DFT results

Crystal & Space group & System & Theory & Remark & Result \\
\hline
MgYSc & P4/nmm & (100) surface, 5.0 Å film & PBEsol & - & mean density of states in a window of roughly ±0.2 eV centred on E$_{F}$ 1.724 states/eV per atom \\
TaVB3 & Cmcm & (001) surface, 4.6 Å film & PBEsol & - & mean density of states in a window of roughly ±0.2 eV centred on E$_{F}$ 0.494 states/eV per atom \\
Pd6CuAl2 & Fmmm & (100) surface, 4.0 Å film & HSE06 & doubtful & mean density of states in a window of roughly ±0.2 eV centred on E$_{F}$ 0.376 states/eV per atom \\
trigonal U$_{2}$PN$_{2}$ & P$\bar{3}$m1 & (11$\bar{2}$0) face, 7.5-Å-thick slab & PBEsol & - & mean density of states in a window of roughly ±0.2 eV centred on E$_{F}$ 1.702 states/eV per atom; DOS spin polarization near E$_{F}$ 68.70 % \\
tetragonal Mg$_{4}$AgCu & I422 & (100) face, 9.7-Å-thick slab & r²SCAN & doubtful & mean density of states in a window of roughly ±0.2 eV centred on E$_{F}$ 0.386 states/eV per atom \\
Zr$_{3}$Ti$_{2}$Zn & - & (110)-oriented film, ca. 9 Å thick, outermost titanium exchanged for hafnium & HSE06 & - & mean density of states in a window of roughly ±0.2 eV centred on E$_{F}$ 0.651 states/eV per atom; DOS spin polarization near E$_{F}$ -10.77 %; largest single-site spin moment (m$_{max}$) 0.546 Bohr magnetons \\
TiPd & - & (100) film, about 11 Å thick, with Au for the outermost Pd & PBEsol & - & mean density of states in a window of roughly ±0.2 eV centred on E$_{F}$ 1.393 states/eV per atom \\
orthorhombic V$_{3}$W$_{2}$Mo$_{3}$ & Immm & (100) face, 6.1-Å-thick slab & r²SCAN+SOC & - & mean density of states in a window of roughly ±0.2 eV centred on E$_{F}$ 0.919 states/eV per atom \\